DFT results

At the r2SCAN meta-GGA level, Ti3V2N5 in No. 71 (-0.5% [100] uniaxial strain) shows a lattice constant a of 2.943 Å, a lattice constant b of 4.192 Å, a lattice constant c of 14.85 Å, a density of 5.722 g/cm³, a mean distance to the nearest neighbour of 2.080 Å and a shortest distance from V to its first shell of neighbours of 2.080 Å. At the PBE0@PBE level, a two-dimensional crystal of InGaTe2 shows a computed smallest direct gap of 2.655 eV. At the PET-OMAD-S (machine-learned potential) level, BaSrZr2S6 in P-6m2 shows a volume of 23.9 Å³ per atom. At the DFT (PBEsol) level, CoNiF4 in No. 14 shows a volume of 11.1 Å³ per atom.